* cubic LaCd(100) on gallium selenide (0001) (P6$_3$/mmc), coincidence cell 2: r²SCAN+rVV10 shortest interatomic distance across the interface 2.79 Å, interface dipole -2.11 eV
* Im-3m Li(100) on F-43m AlP(100): r²SCAN+rVV10 shortest interatomic distance across the interface 2.36 Å, interface dipole -1.09 eV
* R-3m PtCoO2(0001) on Cmc21 Si2N2O(010), fit 3: r²SCAN+rVV10 shortest interatomic distance across the interface 2.02 Å, interface dipole -0.406 eV
* hexagonal LaGa$_2$(10$\bar{1}$2) on tetragonal AlGaAs$_2$(100) [zincblende (110)]: r²SCAN+rVV10 shortest interatomic distance across the interface 2.44 Å, interface dipole -2.13 eV
* rhombohedral lithium tantalate (11$\bar{2}$0) on rhombohedral BiAlO$_3$(11$\bar{2}$0): r²SCAN+rVV10 shortest interatomic distance across the interface 1.87 Å
* Pnma Fe3C(110) on P-3m1 CaMg2As2(10-11): r²SCAN+rVV10 shortest interatomic distance across the interface 2.33 Å, interface dipole 1.50 eV
* B35 CoSn(0001) on hexagonal tungsten diselenide (0001): r²SCAN+rVV10 shortest interatomic distance across the interface 2.35 Å, interface dipole 0.427 eV
* tetragonal tetrapalladium sulfide (100) on monoclinic Rb$_2$PaF$_7$(11$\bar{1}$): r²SCAN+rVV10 shortest interatomic distance across the interface 2.23 Å, interface dipole 1.32 eV
* ReO3-type scandium fluoride (110) on cubic silicon(100), coincidence cell 3: r²SCAN+rVV10 shortest interatomic distance across the interface 1.68 Å, interface dipole 0.171 eV
* hexagonal manganese antimonide (10$\bar{1}$0) on orthorhombic Si$_2$CN$_4$(100): r²SCAN+rVV10 shortest interatomic distance across the interface 1.94 Å, interface dipole -0.790 eV
* orthorhombic Si$_2$CN$_4$(100) on cubic indium oxide (100): r²SCAN+rVV10 shortest interatomic distance across the interface 1.57 Å
* cubic ruthenium aluminide (100) on tetragonal calcium peroxide (001): r²SCAN+rVV10 shortest interatomic distance across the interface 1.72 Å, interface dipole -1.97 eV
* P63/mmc Zn(0001) on F-43m InSb(110): r²SCAN+rVV10 shortest interatomic distance across the interface 2.74 Å, interface dipole -0.00784 eV
* tetragonal titanium aluminide (110) on tetragonal PZT 50/50 (110) [perovskite (100)]: r²SCAN+rVV10 shortest interatomic distance across the interface 1.89 Å, interface dipole 1.54 eV
* cubic aluminum phosphide (110) on orthorhombic gold(III) oxide (110), coincidence cell 2: r²SCAN+rVV10 shortest interatomic distance across the interface 1.56 Å
* face-centered cubic aluminum(100) on orthorhombic antimony trisulfide (100): r²SCAN+rVV10 shortest interatomic distance across the interface 2.27 Å, interface dipole -0.0933 eV
* orthorhombic Na$_2$PtO$_2$(010) on silicon carbide (100) (F$\bar{4}$3m), coincidence cell 4: r²SCAN+rVV10 shortest interatomic distance across the interface 1.48 Å, interface dipole -3.56 eV
* Cmc21 MoP2(010) on F-43m BP(100): r²SCAN+rVV10 shortest interatomic distance across the interface 1.96 Å
* Pm-3m NbO(100) on P41212 TeO2(101): r²SCAN+rVV10 shortest interatomic distance across the interface 1.91 Å, interface dipole -1.70 eV
* orthorhombic Ta$_5$B$_6$(010) on tetragonal CdZnTe$_2$(001) [zincblende (100)]: r²SCAN+rVV10 shortest interatomic distance across the interface 2.06 Å
* hexagonal tantalum diboride (10$\bar{1}$1) on hexagonal cadmium selenide (10$\bar{1}$0), coincidence cell 3: r²SCAN+rVV10 shortest interatomic distance across the interface 2.10 Å, interface dipole -0.184 eV
* CsCl-type ErMg(111) on trigonal ThCu$_2$P$_2$(0001): r²SCAN+rVV10 shortest interatomic distance across the interface 2.62 Å, interface dipole -1.50 eV
* cubic scandium trialuminide (100) on tetragonal scandium phosphate (110): r²SCAN+rVV10 shortest interatomic distance across the interface 2.13 Å, interface dipole -0.438 eV
* fcc copper(100) on orthorhombic K$_2$PtS$_2$(011), coincidence cell 2: r²SCAN+rVV10 shortest interatomic distance across the interface 2.38 Å, interface dipole 2.73 eV
* Fm-3m Fe3Si(111) on I-42d SiO2(001): r²SCAN+rVV10 shortest interatomic distance across the interface 1.80 Å, interface dipole -2.85 eV
* cubic TbHg(110) on monoclinic yttrium niobate (010): r²SCAN+rVV10 shortest interatomic distance across the interface 2.16 Å, interface dipole -0.0181 eV
* tetragonal yttrium disilicide (101) on scheelite zirconium germanate (103): r²SCAN+rVV10 shortest interatomic distance across the interface 1.68 Å, interface dipole -1.30 eV
* CsCl-type ErMg(110) on titanium dioxide (110) (P4$_2$/mnm): r²SCAN+rVV10 shortest interatomic distance across the interface 2.12 Å, interface dipole -1.20 eV
* NaCl-type thorium monophosphide (100) on rhombohedral RbLuO$_2$(0001): r²SCAN+rVV10 shortest interatomic distance across the interface 3.71 Å, interface dipole 1.45 eV
* tetragonal SrTiN$_2$(001) on cubic silicon(111), coincidence cell 3: r²SCAN+rVV10 shortest interatomic distance across the interface 1.76 Å
* face-centered cubic aluminum(110) on half-Heusler niobium iron antimonide (110): r²SCAN+rVV10 shortest interatomic distance across the interface 2.30 Å, interface dipole 0.171 eV
* Im-3m Ta(110) on R-3m La2GeI2(0001): r²SCAN+rVV10 shortest interatomic distance across the interface 2.98 Å, interface dipole 0.582 eV